{"compound": "SiF2N(CH3)2_ads → SiFN(CH3)2_ads + F_ads step on the Ru/Si-terminated surface of CsCl-type RuSi(110)", "method": "rev-vdW-DF2", "transition-state Si–F bond length for the bond being broken [angstrom]": 2.41, "ν_imag of the transition state (magnitude, slab frozen) [cm-1]": 29, "net atomic Bader charges summed over the adsorbate in the transition state [e]": -0.40, "ZPVE correction to the forward barrier height [eV]": -0.06}
{"compound": "the reaction SiH2F2* → SiH2F* + F* on Ni/Si-terminated NiSi(111)", "method": "rev-vdW-DF2", "transition-state Si–F bond length for the bond being broken [angstrom]": 1.83, "ν_imag of the transition state (magnitude, slab frozen) [cm-1]": 202, "net atomic Bader charges summed over the adsorbate in the transition state [e]": -0.33, "ZPVE correction to the forward barrier height [eV]": -0.04}
{"compound": "SiF3I* dissociation to SiF2I* + F* over the hexagonal MoSi2(10-11) surface with Si termination", "method": "rev-vdW-DF2", "remark": "a lower path, on which other bonds change too, may exist; further bonds break past the saddle", "transition-state Si–F bond length for the bond being broken [angstrom]": 1.73, "ν_imag of the transition state (magnitude, slab frozen) [cm-1]": 146, "net atomic Bader charges summed over the adsorbate in the transition state [e]": -0.36, "ZPVE correction to the forward barrier height [eV]": -0.04}